{"compound": "a-InGaZnO4 at a low density of 5.24 g/cm³", "system": "O atom (neighbours Ga at 1.80 Å (which has 3 O), Ga at 1.91 Å (4 O), Zn at 1.96 Å (4 O); 4.36 Å from the defect) at an O vacancy holding one H (charge 0; as H on metal; the missing O was bonded to 2 In and 2 Zn; nearest metals In at 2.0 Å, Zn at 2.2 Å, Zn at 2.2 Å, In at 2.2 Å and Ga at 2.7 Å)", "method": "HSE06 on r2SCAN geometries", "remark": "not checked against measurements; a learned potential made the glass; it may ionize in a larger cell; this form is never the stable one in HSE06", "¹⁷O isotropic hyperfine coupling constant [MHz]": -48.2, "smallest-magnitude ¹⁷O A-tensor principal component [MHz]": -33.6, "principal value of A(¹⁷O) with the second-largest magnitude [MHz]": -33.8, "¹⁷O hyperfine principal value (largest in magnitude) [MHz]": -77.3}